Computed values

MS-PBEl gives AsPS3 in Pc (remark: doubtful: it includes the strain energy of another functional's geometry) an energy of formation of -0.10 eV/atom.

PBEsol gives V4AlSnC2 in P-6m2 an energy of formation of -0.49 eV/atom.

PBEsol predicts that Y5SbAs4 in Immm has an energy of formation of -1.49 eV/atom.

r2SCAN gives Sr3Zn2O5 in Immm an energy of formation of -2.33 eV/atom.

LDA gives MgZn7Si4 in P-43m an energy of formation of 0.17 eV/atom.

HSE06 predicts that V4SiC2S in P-6m2 has an energy of formation of -0.74 eV/atom.

MS-PBEl gives AuAlS2 in R-3m an energy of formation of -0.71 eV/atom.

vdW-DF2 predicts that TaVMoRu in F-43m has an energy of formation of -0.26 eV/atom.

vdW-DF2 predicts that Al3GaN2As2 in Amm2 has an energy of formation of -0.56 eV/atom.

RPA@r2SCAN gives Sc2CO in R-3m an energy of formation of -2.00 eV/atom.

HSE06 predicts that HfMoN2 in P312 has an energy of formation of -0.90 eV/atom.

PBEsol predicts that MgHf3N4 in Pm-3m has an energy of formation of -1.76 eV/atom.

HSE06 predicts that BaSrZn2 in P4/mmm (remark: doubtful: it includes the strain energy of another functional's geometry) has an energy of formation of -0.13 eV/atom.

PBEsol+SOC gives HfNbC2 in R3m (remark: doubtful: it includes the strain energy of another functional's geometry) an energy of formation of -0.58 eV/atom.

HSE06 predicts that AlB3AsSb3 in Pmm2 has an energy of formation of 0.19 eV/atom.

r2SCAN-L predicts that Rb2OsO2F4 in C2/m has an energy of formation of -2.15 eV/atom.